Calculated properties

interstitial B in a stack of amorphous HfO2 between TiN(001) electrodes (1.3 Å from the electrode's outer plane at interface 1, 8.6×10¹³ per cm²) was studied in HSE06 (remark: one site in one model; not checked against measurements), where its formation energy at the electrode's Fermi level (against α-rhombohedral B) equals 1.72 eV.